Calculated properties

Crystal; Symmetry; Method; Theoretical Eg (direct) [eV]; Theoretical E_gap with SO coupling [eV]; experiment
LiYF4; I41/a; HSE06; 10.34; 10.33; band gap 10.3 eV (scheelite, single crystal), optical gap 10.5 eV (host band transition energy)